compound; case; theory; remark; work of cleaving inside the Al, leaving its interfacial layer attached [J/m²]
coincidence interface of Al(111) with Al-terminated α-Al2O3(0001); lattices matched 3:1 by surface cells, in-plane rotation 30°, Al2O3 lattice strained to fit by 2.8% and 2.8%; GGA-PBEsol; "not checked against measurements; an idealized interface"; 1.88